Cu(111) (bare) versus SiOCH, represented by methylated amorphous SiO2 with 2.8 Si–CH3 and 1.4 OH per nm², initial uptake of bis(ethylcyclopentadienyl)ruthenium after the inhibitor butylphosphonic acid (100 Pa; a full layer wherever it stays), precursor pressure of 10 Pa; transition-state theory on optB88-vdW//r2SCAN+rVV10 (no better than guessing on published processes) (remark: r2SCAN+rVV10 missed its lab check on sticking probabilities; first steps on ideal surfaces, not a film's selectivity; one patch of a glass that a learned potential made; the slab may have a lower form; this approach missed its lab check on selectivity; uptake on Cu(111) is rough); log10 uptake rate on Cu(111) minus log10 uptake rate on SiOCH at 150 °C -19.2; log10 uptake rate on Cu(111) minus log10 uptake rate on SiOCH at 250 °C -15.7; log10 uptake rate on Cu(111) minus log10 uptake rate on SiOCH at 350 °C -13.1